Calculations on a defect pair of substitutional Li on the Ga site and substitutional Ca on the Ga site in beta-gallium oxide (space group C2/m) with HSE06 (remark: the host may rearrange around Ca_Ga–Li_Ga(+1)) yield a net spin moment (charge +1) of 2 μB. With HSE06, we obtain for a defect pair of substitutional F on the O site and substitutional C on the O site in c-indium oxide a net spin moment (charge +3) of 0 μB, a net spin moment (charge +1) of 0 μB and a net spin moment (charge -1) of 0 μB. With HSE06, we obtain for a defect pair of substitutional Zr on the Al site and substitutional Mg on the Al site in sapphire (alumina) a net spin moment (charge +1) of 1 μB, a net spin moment (charge 0) of 0 μB, a net spin moment (charge -1) of 1 μB and a net spin moment (charge -2) of 2 μB. With HSE06, we obtain for a defect pair of Li at an interstitial site and substitutional C on the Si site in alpha-quartz silica (space group P3221) (remark: C_Si–Li_i can rearrange into a lower defect) a net spin moment (charge +1) of 0 μB, a net spin moment (charge 0) of 1 μB and a net spin moment (charge -1) of 0 μB. Calculations on substitutional Sr on the La site in rhombohedral perovskite lanthanum aluminate with HSE06 yield a net spin moment (charge +1) of 2 μB, a net spin moment (charge 0) of 1 μB and a net spin moment (charge -1) of 0 μB. With HSE06, we obtain for C on Si's site next to interstitial O in β-Si3N4 (space group P63/m) (remark: some electrons of C_Si–O_i(-6) may be the host's own; C_Si–O_i(-6) may not be converged; C_Si–O_i can rearrange into a lower defect) a net spin moment (charge -6) of 0 μB. With HSE06, we obtain for a defect pair of Cu at an interstitial site and substitutional Sr on the Hf site in monoclinic hafnium oxide a net spin moment (charge +2) of 1 μB, a net spin moment (charge +1) of 0 μB, a net spin moment (charge 0) of 1 μB and a net spin moment (charge -1) of 0 μB. With HSE06, we obtain for F on C's site next to interstitial F in 4H-SiC (space group P63mc) a net spin moment (charge +2) of 0 μB, a net spin moment (charge +1) of 1 μB and a net spin moment (charge 0) of 0 μB. Calculations on Ca on Ga's site next to Sn on Ga's site in wurtzite GaN (space group P63mc) with HSE06 yield a net spin moment (charge +1) of 1 μB and a net spin moment (charge 0) of 0 μB. With HSE06, we obtain for Si on Hf's site next to a vacancy of O in HfSiO4 (space group I41/amd) a net spin moment (charge +2) of 0 μB, a net spin moment (charge 0) of 0 μB, a net spin moment (charge -1) of 1 μB and a net spin moment (charge -2) of 0 μB. Calculations on As vacancy in cubic BAs (space group F-43m) with HSE06 (remark: v_As(-1) can rearrange into a lower defect; another spin is within 0.1 eV) yield a net spin moment (charge -1) of 0 μB. Calculations on Be on Al's site next to Mg on Al's site in wurtzite AlN (space group P63mc) with HSE06 yield a net spin moment (charge 0) of 2 μB, a net spin moment (charge -1) of 1 μB and a net spin moment (charge -2) of 0 μB.